Simulation summary

| Compound | Symmetry | Method | Result |
|---|---|---|---|
| Ti4VO8 | C2/m | r2SCAN+rVV10 | D(E) averaged from about 0.4 eV below to about 0.4 eV above EF 0.379 states/eV per atom; spin polarisation of the electronic states near the Fermi level 18.37 %; highest spin magnetic moment among all atomic sites 1.542 μ_B |
| cubic Ir8NbSn15 | F-43m, #216 | revTPSS | D(E) averaged from about 0.4 eV below to about 0.4 eV above EF 0.399 states/eV per atom |